DFT results

C3 Ga3 Hf4 Ta2 (space group C2/c)
functional: DFT-r2SCAN
mean Bader basin volume (Hf): 13.4 Å³
mean Bader basin volume (Ta): 14.3 Å³
mean Bader basin volume (Ga): 21.5 Å³
mean Bader basin volume (C): 12.7 Å³

Zr4C2BiP (space group P-6m2)
functional: DFT-r2SCAN
mean Bader basin volume (Zr): 13.5 Å³
mean Bader basin volume (C): 15.6 Å³
mean Bader basin volume (Bi): 30.8 Å³
mean Bader basin volume (P): 22.3 Å³

C2H6CdO6 (space group P21/c)
functional: r2SCAN+rVV10
mean Bader basin volume (Cd): 14.8 Å³
mean Bader basin volume (H): 3.2 Å³
mean Bader basin volume (C): 6.3 Å³
mean Bader basin volume (O): 17.5 Å³

Sc8P3NS3 (space group R-3m)
functional: DFT-r2SCAN
mean Bader basin volume (Sc): 12.0 Å³
mean Bader basin volume (P): 28.4 Å³
mean Bader basin volume (N): 16.4 Å³
mean Bader basin volume (S): 26.4 Å³

Br4 Fe1 Li1 Rb1 (space group I-4)
functional: r2SCAN+U+rVV10
mean Bader basin volume (Rb): 29.4 Å³
mean Bader basin volume (Li): 3.8 Å³
mean Bader basin volume (Fe): 15.3 Å³
mean Bader basin volume (Br): 43.5 Å³

YMn2P2 (space group I4/mmm)
functional: DFT-r2SCAN
mean Bader basin volume (Y): 15.3 Å³
mean Bader basin volume (Mn): 11.6 Å³
mean Bader basin volume (P): 21.0 Å³

Cu2 Pd2 Zn7 (space group Imm2)
functional: DFT-r2SCAN
mean Bader basin volume (Pd): 17.9 Å³
mean Bader basin volume (Cu): 13.1 Å³
mean Bader basin volume (Zn): 13.0 Å³

Al1 Ca1 Li1 Si2 (space group I-4m2)
functional: DFT-r2SCAN
mean Bader basin volume (Li): 3.3 Å³
mean Bader basin volume (Ca): 14.3 Å³
mean Bader basin volume (Al): 10.3 Å³
mean Bader basin volume (Si): 32.5 Å³

HfTi2NiPd3As4 (space group Pm)
functional: DFT-r2SCAN
mean Bader basin volume (Hf): 13.5 Å³
mean Bader basin volume (Ti): 10.6 Å³
mean Bader basin volume (Ni): 13.3 Å³
mean Bader basin volume (Pd): 17.5 Å³
mean Bader basin volume (As): 20.2 Å³

La3 O7 Ta1 (space group P-1)
functional: DFT-r2SCAN
mean Bader basin volume (La): 18.7 Å³
mean Bader basin volume (Ta): 9.2 Å³
mean Bader basin volume (O): 14.7 Å³

MgPdPtZn (space group F-43m)
functional: DFT-r2SCAN
mean Bader basin volume (Mg): 5.0 Å³
mean Bader basin volume (Pd): 18.9 Å³
mean Bader basin volume (Pt): 23.2 Å³
mean Bader basin volume (Zn): 11.5 Å³

Ba5 N3 Rh3 (space group P-62m)
functional: DFT-r2SCAN
mean Bader basin volume (Ba): 27.7 Å³
mean Bader basin volume (Rh): 29.4 Å³
mean Bader basin volume (N): 12.9 Å³

O12 Re2 Sr4 Zn1 (space group R-3m)
functional: DFT-r2SCAN
mean Bader basin volume (Sr): 15.9 Å³
mean Bader basin volume (Zn): 8.0 Å³
mean Bader basin volume (Re): 8.4 Å³
mean Bader basin volume (O): 12.5 Å³

Cr2 Ge1 Te6 (space group P-31m)
functional: r2SCAN+rVV10
mean Bader basin volume (Cr): 12.2 Å³
mean Bader basin volume (Ge): 19.1 Å³
mean Bader basin volume (Te): 32.2 Å³

Ce1 Ga6 Pd1 (space group P4/mmm)
functional: DFT-r2SCAN
mean Bader basin volume (Ce): 22.3 Å³
mean Bader basin volume (Pd): 19.8 Å³
mean Bader basin volume (Ga): 17.9 Å³

Pd1 Pt1 V2 (space group P4/mmm)
functional: DFT-r2SCAN
mean Bader basin volume (V): 10.3 Å³
mean Bader basin volume (Pd): 16.6 Å³
mean Bader basin volume (Pt): 19.7 Å³